| crystal | theory | remark | base-10 logarithm of the desorption rate constant in s⁻¹ at 200 °C | base-10 logarithm of the desorption rate constant in s⁻¹ at 300 °C | base-10 logarithm of the desorption rate constant in s⁻¹ at 400 °C |
|---|---|---|---|---|---|
| adsorbed SiF₃N(CH₃)₂ on the Si-terminated (011) facet of PtSi (axes chosen so that b < a < c) | detailed balance with unit sticking on rev-vdW-DF2 | this method missed its lab check on binding energies | 10.4 | 11.7 | 12.6 |
| CH₃CH₂OH on Mo(110) | detailed balance with unit sticking on rev-vdW-DF2 | this method missed its lab check on binding energies | 7.5 | 9.0 | 10.1 |
| CO2 adsorbed on Mo/N-terminated β-Mo2N(001) | detailed balance with unit sticking on rev-vdW-DF2 | this method missed its lab check on binding energies | -3.7 | -0.2 | 2.3 |
| Ni(CH2CHCH2)Cp adsorbed on Ni(111) | detailed balance with unit sticking on r2SCAN+rVV10//rev-vdW-DF2 | the same calculation in rev-vdW-DF2 missed its lab check on binding energies | 4.4 | 6.5 | 8.0 |
| CH₃CH₂CH₃ on Ir(211) | detailed balance with unit sticking on r2SCAN+rVV10//rev-vdW-DF2 | the same calculation in rev-vdW-DF2 missed its lab check on binding energies | 7.9 | 9.2 | 10.1 |
| CH₃CH(CH₃)NH₂ adsorbed on the Ni/Si termination of NiSi(111) | detailed balance with unit sticking on rev-vdW-DF2 | this method missed its lab check on binding energies | 1.4 | 4.1 | 5.9 |
| Al(CH₃)F₂ on Al-terminated RuAl(100) | detailed balance with unit sticking on RPBE//rev-vdW-DF2 | the same calculation in rev-vdW-DF2 missed its lab check on binding energies | 0.1 | 3.2 | 5.3 |
| SiCl₂ on Si-terminated NbSi₂(101̄2) | detailed balance with unit sticking on rev-vdW-DF2 | this method missed its lab check on binding energies | -4.3 | -0.7 | 1.8 |